compound; symmetry; case; functional; remark; result
amorphous-phase InGaZnO4; -; "O atom (bonded to 1 In and 2 Ga; 2.30 Å from the defect) at interstitial H (charge -1; as a hydroxyl; nearest metals Ga at 2.4 Å, Ga at 2.5 Å, Zn at 2.8 Å, Ga at 2.9 Å and Ga at 3.1 Å)"; r²SCAN; "not checked against measurements; a learned potential made the glass; metals trap two of the electrons, and in HSE06 such forms are almost never as stable as charge +1; without the cell's charged background, about 0.2 eV higher per unit of positive charge; with the core hole its sign may differ"; "initial-state chemical shift of the O 1s binding energy from its mean in the defect-free film -0.06 eV; initial-state oxygen 1s core-electron binding energy minus that of the same atom without the defect 0.06 eV"
Si0.5Ge0.5(100)-(2×1), with one H on each dimer atom; -; reaction Si-H* + Hf(NMe2)4 → Si-Hf(NMe2)3* + HNMe2 (ligand exchange on a hydrogen-ended surface), 1.22 nm² cell; r2SCAN+rVV10; "not checked against measurements; one random arrangement of the alloy"; "pre-reaction adsorption energy, negative when bound -0.69 eV; reaction energy after desorption of the gaseous product, relative to the separated reactants -0.15 eV; energy of reaction from isolated reactants to adsorbed products, before any product desorbs -0.47 eV; product desorption energy 0.32 eV"
the reaction Mo(NH2)Cl3* → Mo(NH)Cl3* + H* on Mo/N-terminated β-Mo2N(001); -; -; rev-vdW-DF2; "this method puts whole depositions too far uphill; the program warned about an electronic state"; reaction energy with each species adsorbed separately 0.00 eV
amorphous Si3N4 with F and NH surface densities of 4.3 and 4.3 nm⁻², respectively; -; reaction Mo(CO)6 → Mo(CO)5* + CO, A = 1.16 nm² per cell; HSE06-D3(BJ)//r2SCAN+rVV10; "r2SCAN+rVV10 missed its lab check on barriers; its edge-sharing tetrahedra may be unusually reactive; one patch of a glass that a learned potential made; the slab has a lower form"; "transition-state energy relative to the adsorbed state 1.31 eV; transition-state level, with the zero of energy at the separated reactants 0.61 eV"
the gas-phase reaction Sc(iBu)3 → Sc(iBu)2 + iBu; -; -; a collision-limit estimate on ωB97M(2)//PBE0-D3(BJ); not checked against measurements; "common logarithm of an upper bound on the high-pressure-limit rate constant in s⁻¹ at 200 °C -12.6; common logarithm of an upper bound on the high-pressure-limit rate constant in s⁻¹ at 300 °C -6.8; common logarithm of an upper bound on the high-pressure-limit rate constant in s⁻¹ at 400 °C -2.7"
Mo(110), with half a layer of O in threefold hollows (2×1); -; "surface Mo atom (bonded to O and 10 Mo, and to I of the adsorbate; 1.1 Å below the adsorbate-free surface's top heavy atom; one of 4 alike) beside intact adsorbed HfI4, coverage 0.89 per nm²"; r2SCAN ΔSCF on r2SCAN+rVV10 geometries; its lab check passed, but had no case like this; "binding energy Eb of the molybdenum 3d5/2 level with respect to the Fermi energy after calibration to one experimental line 228.02 eV; Mo 3d5/2 binding energy shift relative to the substrate peak 0.13 eV; initial-state Mo 3d5/2 chemical shift referenced to the substrate signal 0.25 eV; final-state relaxation term in BE(Mo 3d5/2) − BE(substrate Mo 3d5/2) -0.12 eV"
Si(111) terminated with one H per outermost Si atom; -; "etch step Br2(g) → Br (on a further H) + Br (on a further Si), with the surface's Si-Si and Si-H parted, which frees HBr (the first reaction of Br2 near the Si-Si back bond of (*Si)2SiBr2; once the site has reacted with 1 HBr), surface area of 1.15 nm² per cell"; HSE06-D3(BJ)//r2SCAN+rVV10; not checked against measurements; "binding energy of the reactant on the surface before reaction (negative if bound) -0.46 eV; reaction energy referenced to the separated reactants -0.18 eV"
protonation of adsorbed acac by N2H4* to form Hacac* and NH2NH* on Rh(111); -; Hacac: acetylacetone (enol), acac: acetylacetonate; harmonic transition-state theory on optB88-vdW//rev-vdW-DF2; "the same calculation in rev-vdW-DF2 missed its lab check on barriers; a lower minimum lies just before the saddle"; "200 °C forward rate constant per site at unit coverages, log10(k/s⁻¹) 10.2; 300 °C forward rate constant per site at unit coverages, log10(k/s⁻¹) 10.5; 400 °C forward rate constant per site at unit coverages, log10(k/s⁻¹) 10.7"
gas-phase reaction Mo(EtCp)2H2 + NH3 → Mo(EtCp)2H(NH2) + H2; -; -; PBE0-D3(BJ); not checked against measurements; "ΔrH(298 K) 68.4 kJ/mol; ΔS(298 K, 1 bar) for the reaction -31 J/(mol K)"
reaction Cu(P(CH3)3)(acac)(g) + 9/2 [AlH(CH3)2]2(g) → CuAl2(s) + AlH2(acac)(g) + 6 Al(CH3)3(g) + P(CH3)3(g) + 7/2 H2(g); -; acac: acetylacetonate; rev-vdW-DF2; this method missed its lab check, putting depositions too far uphill; "electronic energy of reaction 0.97 eV; ΔrG at 200 °C, pi = 1 bar for every gas -3.51 eV; ΔrG at 300 °C, pi = 1 bar for every gas -4.35 eV; ΔrG at 400 °C, pi = 1 bar for every gas -5.19 eV"
amorphous SiO2 with 4.1 OH per nm²; -; "C atom (in C4H12NSi; bonded to 3 H and C; one of 2 alike) of the adsorbed product of the step O-H* + SiH2(NEt2)2 → O-SiH2(NEt2)* + HNEt2, coverage 0.69 per nm²"; r2SCAN on r2SCAN+rVV10 geometries; "one small patch, and a learned potential made the glass; the surface is metastable, as it has a lower form; the product may have lower forms"; "Bader charge on C in the ground state -0.02 e; net Bader charge of the core-ionized carbon atom, core-hole charge included -1.10 e; adsorbate's uptake of Bader electrons in response to core ionisation (overstates the charge transfer) 0.06; spread of the C 1s initial-state shifts across like atoms (highest minus lowest) 0.14 eV"
reaction W(CO)5(N2)(g) + e⁻ → W(CO)5⁻(g) + N2(g); -; -; PBE0-D3(BJ)//ωB97X-D3(BJ); not checked against measurements; thermodynamic threshold (T = 0 K) -1.18 eV
CHCCHCHCCH on the (110) surface of tungsten; -; -; rev-vdW-DF2; this method missed its lab check on binding energies; "G_ads (harmonic), 10 Pa, 200 °C -7.01 eV; G_ads (harmonic), 10 Pa, 300 °C -6.67 eV; G_ads (harmonic), 10 Pa, 400 °C -6.34 eV"
gas-phase reaction Hf(N(CH3)2)3Cp + SiH3NHSiH3 → Hf(N(SiH3)2)(N(CH3)2)2Cp + HN(CH3)2; -; "second reactant: a molecular model of an imide bridge; surface modeled: silicon nitride"; transition-state theory with Eckart tunneling on PW6B95-D3(BJ)//ωB97X-D3(BJ); not checked against measurements; "log10 of the high-pressure-limit rate constant (cm³ molecule⁻¹ s⁻¹) at 100 °C -19.4; log10 of the high-pressure-limit rate constant (cm³ molecule⁻¹ s⁻¹) at 200 °C -19.0; log10 of the high-pressure-limit rate constant (cm³ molecule⁻¹ s⁻¹) at 300 °C -18.7; log10 of the high-pressure-limit rate constant (cm³ molecule⁻¹ s⁻¹) at 400 °C -18.4"
aqueous conversion of [Ce(OH)3(H2O)3] (distorted octahedral, doublet) to [Ce(OH)3(H2O)2] (trigonal bipyramidal, doublet); -; atom balance closed with H2O(liq); PBE0-D3(BJ)/SMD//B3LYP-D4 with no outer waters; not checked against measurements; Gibbs energy change under standard-state conditions at 25 °C -2.7 kJ/mol
TeO2 + F⁻ channel of DEA to gaseous TeO2F; -; -; CCSD(T)//ωB97X-D3(BJ); not checked against measurements; thermodynamic threshold (T = 0 K) -1.01 eV
free pair of neutral vanadium and cobalt atoms; -; energetically most favorable electronic state identified; scalar-relativistic r2SCAN; -; "energy separation of the two lowest-lying electronic configurations found at an internuclear distance of 0.9 Å 0.01 eV; energy separation of the two lowest-lying electronic configurations found at an internuclear distance of 1 Å 0.01 eV; energy separation of the two lowest-lying electronic configurations found at an internuclear distance of 1.1 Å 0.01 eV; energy separation of the two lowest-lying electronic configurations found at an internuclear distance of 1.2 Å 0.18 eV; energy separation of the two lowest-lying electronic configurations found at an internuclear distance of 1.3 Å 0.27 eV; energy separation of the two lowest-lying electronic configurations found at an internuclear distance of 1.4 Å 0.33 eV"
IrAl(110) slab, Al/Ir-terminated, with adsorbed atomic I; -; -; optB88-vdW//rev-vdW-DF2; the same calculation in rev-vdW-DF2 missed its lab check on binding energies; "G_ads (harmonic), 10 Pa, 200 °C -1.85 eV; G_ads (harmonic), 10 Pa, 300 °C -1.65 eV; G_ads (harmonic), 10 Pa, 400 °C -1.44 eV"
gaseous AlF3(NCMe); -; name: (acetonitrile)trifluoroaluminium; PBE0-D3(BJ)//ωB97X-D3(BJ); not checked against measurements; "vertical ionization energy 12.44 eV; adiabatic ionisation energy 11.78 eV; adiabatic EA 1.05 eV; VDE of the anion 2.73 eV"
wurtzite aluminium nitride; P63mc; cadmium atom occupying an aluminum lattice site, overall spin moment 2 μB when the defect charge is +1, 1 μB when it is 0; HISS; "from an extrapolated curve; such barriers missed their lab check, and real ones can be far lower"; hole capture barrier Eb (classical, CCD, initial charge state q = 0) 0.00 eV
pristine RuAl (110) facet; -; "surface Al atom (bonded to 6 Ru and 3 Al, and to C and Ru of the adsorbate; level with the adsorbate-free surface's top heavy atom) beside intact adsorbed tricarbonyl(1,3-cyclohexadiene)ruthenium, coverage 1.00 × 10¹⁴ cm⁻²"; PBEsol ΔSCF on r2SCAN+rVV10 geometries; "its lab check passed, but had no case like this; its calibration, in a metal, may not carry over"; binding energy Eb of the aluminum 2p3/2 level with respect to the Fermi energy after calibration to one experimental line 72.11 eV
dangling bond of N3≡Ga• type near the Si3N4 interface with both polar faces of GaN; -; 0.6 Å deep in GaN, interface 1, Ga-face (0001) GaN/Si3N4; HSE06; one site in one model; "integrated spin density in charge state 0 1 μ_B; d_min of the Ga atom (bond to N, q = 0) 1.962 Å; IAO atomic charge of Ga for the defect in charge state 0 0.57 e; maximum Hirshfeld spin moment on a single atom (Ga), charge state 0 0.46 μ_B"
the reaction Ti(N(CH3)2)Cl* → TiCl* + N(CH3)2* on Si-terminated C49-TiSi2(021) (axes a < c < b); -; -; harmonic transition-state theory on r2SCAN+rVV10//rev-vdW-DF2; the same calculation in rev-vdW-DF2 missed its lab check on barriers; "log10 kf(200 °C) in s⁻¹ 10.0; log10 kf(300 °C) in s⁻¹ 10.5; log10 kf(400 °C) in s⁻¹ 10.9; base-10 logarithm of the per-site reverse rate constant in s⁻¹ at 300 °C and unit coverages 8.9"
bare Co(0001) slab; -; "reaction Ru(dmbd)(CO)3 → C9H9O3Ru* + H* (by C-H scission; Ru(dmbd)(CO)3 = tricarbonyl(2,3-dimethylbutadiene)ruthenium), A = 0.84 nm² per cell"; rev-vdW-DF2//r2SCAN+rVV10; not checked against measurements; ΔEr for forming the adsorbed products from the non-interacting reactants -2.51 eV
wurtzite Al0.75Sc0.25N alloyed with Y at 2.08% of the cation sites; -; fully relaxed, single Al35Sc12YN48 SQS, single domain; HSE06; not checked against measurements; "elastic modulus C11 325 GPa; elastic modulus C12 146 GPa; elastic modulus C13 129 GPa; elastic modulus C33 243 GPa; elastic modulus C44 104 GPa"
the reaction Ru(hfac)2(CO)2* → Ru(CF3C(O)CC(CF3)O)(hfac)(CO)2* + H* on Ru(0001); -; hfac: hexafluoroacetylacetonate; RPBE//rev-vdW-DF2; the reactant is unbound in this method, so this means little; activation barrier relative to the adsorbed reactant 1.25 eV
GaAl7N8; Cm; ruthenium atom occupying an aluminum lattice site, ordered alloy, Wyckoff position 4b, coordinated by 4 N at an average distance of 1.89 Å; r²SCAN; this charge state isn't settled; "shortest Ru–N separation, defect charge -1 2.11 Å; Ru displacement from the ideal lattice site, charge state -1 0.21 Å"
the reaction Zr(Cp)* → Zr* + (Cp)* on Si-terminated ZrSi2(021) (axes c < a < b); -; -; harmonic transition-state theory on r2SCAN+rVV10//rev-vdW-DF2; "the same calculation in rev-vdW-DF2 missed its lab check on barriers; the saddle has no imaginary mode on a rigid slab; the surface itself rearranges; DFT didn't follow the whole path"; "log10 kf(200 °C) in s⁻¹ -21.2; log10 kf(300 °C) in s⁻¹ -15.4; log10 kf(400 °C) in s⁻¹ -11.3; base-10 logarithm of the per-site reverse rate constant in s⁻¹ at 300 °C and unit coverages 1.9"
bare Cu(111) slab; -; "reaction MoCl5 → MoCl4* + Cl* at a full inhibitor layer of acetic acid (bound by AcOH → C2H3O2* + ½ H2; 6.7 per nm²), less one molecule per cell,, 1.48 nm² slab cell, gas phase at 10 Pa"; transition-state theory on rev-vdW-DF2//r2SCAN+rVV10; "not checked against measurements; from a constrained structure, not a true saddle; the adsorbed precursor is ionized, so this holds only at about one per cell; the inhibitors move aside, over an unknown barrier; the top may be a constrained point on the way into the layer; with estimated vibrations"; "Arrhenius activation energy of the surface reaction starting from the adsorbed state at 400 °C 0.32 eV; log10 of the first-order rate constant for reaction of the adsorbed species, in s⁻¹, at 400 °C 10.7; log10 of the forward rate per site in s⁻¹ at 400 °C, ignoring the reverse reaction 4.1"
second transition state in the aqueous cleavage of the Si-N bond of Si(OH)3-NHSiH3 (a cluster model of silicon nitride) by F⁻; -; "no further explicit waters, etchant at 1 mol/L, associative path; at this point: Si-N breaks and H transfer"; B3LYP-D4/C-PCM; -; "Si-N bond distance (bond to the leaving group) 2.605 Å; magnitude of the imaginary frequency ν‡ 191 cm^-1"
Al2O3/Al0.25Ga0.75N(0001); -; "added F atom (bonded to 2 Al at 1.69 to 2.01 Å with an angle of 142°; 1.4 Å into the amorphous Al2O3 from the interface at the N face (000-1) of Al0.25Ga0.75N) at an O vacancy with added 2 F (charge 0; 1.2 Å into the amorphous Al2O3 from the interface at the N face (000-1) of Al0.25Ga0.75N) in a stack"; HSE06 ΔSCF; "atoms' shifts narrowly missed their lab check; one small model of the interface; the glass has partly ordered"; binding energy Eb of fluorine 1s electrons from the top of the Al0.25Ga0.75N valence band, anchored to one experimental line 684.39 eV
monoclinic (P21/c) HfO2 with Si on 12.5% of the cation sites; -; stress-free, one quasi-random Hf28Si4O64 cell; r2SCAN+rVV10; the monoclinic phase is strongly distorted; "average effective coordination number of Si 4.4; mean bond length around Si 1.704 Å; average effective coordination number of Hf 6.3; mean bond length around Hf 2.109 Å; average effective coordination number of O 2.7; mean bond length around O 2.011 Å"